Computed values

[DFT-LDA] rhombohedral ScAlN2 (R-3m, rhombohedral), R-3m order with 12% unlike pairs (remark: doubtful: it includes the strain energy of another functional's geometry): total energy with respect to the R-3m configuration with 25% unlike-atom pairs = 0.916 meV atom⁻¹
[rSCAN] orthorhombic Ru2CuAl5 (Pmm2, orthorhombic): average DOS within approximately ±0.2 eV of the Fermi level = 0.262 states/eV per atom
[r²SCAN] cubic Sr2CdReO6 (Fm-3m, cubic): maximum spin magnetic moment on a single atom = 0.789 μB
[r²SCAN+D3(BJ)] tetragonal CuSn5O6 (P4mm, tetragonal): mean atomic volume = 16.6 A^3/atom